* zircon-type ZrSiO<sub>4</sub>, La on the Zr site, charge -1, atom: Si with 4 O at 1.61 to 1.63 Å, 3.1 Å from the defect: r2SCAN ΔSCF (remark: such values missed their lab check; the frozen core may make Si's shifts 10 to 20% too large) Si 2p core-level shift (CLS) referenced to the ideal bulk crystal -0.45 eV, Si 2p initial-state CLS vs. defect-free bulk -0.45 eV, final-state contribution to the Si 2p core-level shift relative to the perfect crystal 0.00 eV
* nitrided SiO<sub>2</sub>/4H-SiC (polar faces), Si atom (bonded to 4 O at 1.61 to 1.75 Å; 2.5 Å from the defect's centre; 4.6 Å into the amorphous SiO2 from the interface at the Si face (0001) of 4H-SiC) at an O vacancy (charge +1; spin moment 1 μB; 5.4 Å into the amorphous SiO2 from the interface at the C face (000-1) of 4H-SiC) in a stack: HSE06 ΔSCF (remark: atoms' shifts narrowly missed their lab check; one small model of the interface; the mean of any spin-split line; the carrier is trapped on other atoms nearby; the frozen core made Si's shifts 12% too large in test molecules; not converged with the cell's size) Si 2p core-level shift relative to the same atom in the defect-free structure 1.38 eV
* SiO<sub>2</sub> film on the Si(111) substrate, Si atom (bonded to 3 O at 1.61 to 1.63 Å and 1 Si at 2.48 Å; 1.2 Å from the defect's centre; 2.1 Å into the amorphous SiO2 from the interface) at an O vacancy (charge 0; 1.0 Å into the amorphous SiO2 from the interface) in a stack: r2SCAN ΔSCF on HSE06 geometries (remark: atoms' shifts narrowly missed their lab check; one small model of the interface; the frozen core made Si's shifts 12% too large in test molecules) Si 2p core-level shift relative to the same atom in the defect-free structure -0.76 eV